First-principles data

Crystal  Space group  System  Functional  Remark  Result
La2CrMoO8  C2  +3% strain along [001], no Poisson relaxation  TM  -  largest spin moment on one atom 1.685 μB
PbGe2Si5  R3m  -  SevenNet-l3i5 (machine-learned potential)  without LO-TO splitting  highest zone-center phonon frequency 429 cm⁻¹